Within r2SCAN, the (11-20) face of In₃Al₂N₂P₃ (R3m) (3.8 Å thick layer) is found to have an ionization energy of 5.77 eV.
Within HSEsol, the (010) face of BaMg₂S₃ (Immm) (5.2 Å thick layer) is found to have an ionization energy of 6.05 eV.